First-principles data

| Formula | Symmetry | Method | Volume [Å³ per atom] |
|---|---|---|---|
| La1 Pt1 Rh1 Y1 | Amm2, no. 38 | r2SCAN | 23.0 |